Compound	Space group	Case	Functional	Remark	Result
bilayer of GaSe-type Ga2SeTe (Se-Ga-Ga-Te from the bottom) on SnSe2 midway between AbC AccA and AbC BaaB stacking	-	bottom-up stacking notation, uppercase anions, strained into a commensurate 1×1 cell	r2SCAN+rVV10	not checked against measurements	energy relative to AbC AccA stacking 17.53 meV per unit cell; vertical distance between the nearest atomic planes of adjacent layers 3.321 angstrom; ΔV (top vacuum − bottom vacuum) 403.6 mV
rearranged form of fluorinated α-Al2O3(1-102), with terminal F and bridging F, after replacing 3.3 O per nm² by 2 F each	-	1.22 nm² surface cell	r2SCAN+rVV10	a rebuilt layer, which a real surface needn't reach; from a provisional projection	average ICOHP of intact back bonds to F and O before modification, for surface Al that bonds to 1 added F -5.46 eV; mean ICOHP of the unbroken Al–F and Al–O backbonds after surface modification (surface Al bound to 1 of the added F atoms) -5.10 eV
BN	F-43m	Co on B's site, net spin 1 μB at charge +1 and 2 μB at charge 0	HISS	-	total mass-weighted distortion ΔQ (+1/0) 0.77 amu^½ Å; maximum displacement of any atom between the q = +1 and q = 0 geometries 0.10 angstrom
bare (110)-oriented tungsten surface	-	O atom (bonded to C, and to W of the surface) of intact adsorbed RuCpEt(CO)2, surface concentration Γ = 0.88 nm⁻²	RPBE ΔSCF on r2SCAN+rVV10 geometries	not checked against measurements	core-level O 1s binding-energy shift (relative to O bonded to C in gaseous RuCpEt(CO)2, after adding the adsorbate-free surface's work function) -3.02 eV
amorphous ternary oxide containing indium and gallium in a mole ratio of 1 to 1	-	O atom (bonded to 1 In and 2 Ga; 3.04 Å from the defect) at an O vacancy (charge 0; the missing O was bonded to 3 Ga; nearest metals Ga at 1.4 Å, Ga at 1.9 Å, Ga at 2.3 Å, In at 3.4 Å and Ga at 3.7 Å)	r²SCAN	not checked against measurements; a learned potential made the glass; with the core hole its sign may differ	initial-state O 1s core-level shift (CLS) from the mean O binding energy in the defect-free film -0.28 eV; change in the atom's initial-state O 1s binding energy on introducing the defect -0.03 eV
aqueous-phase scission of the silicon–nitrogen bond in SiF3-NHCH3 (a molecular model for SiCN) by the OH⁻ ion	-	associative pathway, 3 additional explicit waters, etchant concentration 1 mol/L	DLPNO-CCSD(T)/CBS//B3LYP-D4 plus ωB97M-V/SMD solvation	this method missed its lab check; in ωB97M-V/SMD it lies below a neighboring minimum, so is no barrier from that side	ΔG(TS2, 2 H transfers) vs. separated reactants at 25 °C 20.6 kJ/mol
amorphous ternary oxide containing gallium and zinc in a mole ratio of 1 to 5	-	O atom (bonded to 1 Ga and 3 Zn; 3.94 Å from the defect) at interstitial H (charge -1; as a hydroxyl; nearest metals Zn at 2.5 Å, Zn at 2.5 Å, Zn at 2.8 Å, Zn at 2.9 Å and Ga at 3.0 Å)	r²SCAN	such values missed their lab check; a learned potential made the glass; metals trap two of the electrons, and in HSE06 such forms are almost never as stable as charge +1; includes a lasting rearrangement of the glass	electric quadrupole coupling constant C_Q of the O-17 nucleus 2.44 MHz; electric-field-gradient (EFG) asymmetry η 0.27
bare Rh(111)	-	ordered monolayer of the phosphonic acid C2H7O3P (R-PO(OH)2 → RPO3H* + ½ H2, R = ethyl), 4.02 molecules per nm², 1 per cell	rev-vdW-DF2	-	average number of bonds to the surface 2 per molecule; average distance from the adsorbate's O to the surface Rh atoms it is bonded to 2.12 angstrom